{"compound": "Pt5PdGe2Si", "space_group": "Cm, No. 8", "system": "neutral platinum vacancy (V_{Pt}) (site 2 of 3), 27-atom cell", "method": "r²SCAN+D3(BJ)", "electronic density of states near the Fermi level (within about 0.4 eV) [states/eV per atom]": 0.231}
{"compound": "Ca2AgSi3", "space_group": "Fmmm", "system": "Pd substituting for Ag, 1 in 4", "method": "hybrid DFT (HSE06)", "electronic density of states near the Fermi level (within about 0.4 eV) [states/eV per atom]": 0.171}